r2SCAN predicts that near-interfacial Al-site In in a heterostructure of amorphous Al2O3 on bixbyite-phase In2O3(001) (distance to interface 1 = 1.4 Å, in a-Al2O3, O coordination number 4) (remark: one site in one model; shallow levels aren't counted) has a q (stable for all EF in the bixbyite In2O3 gap) of 0.00 e.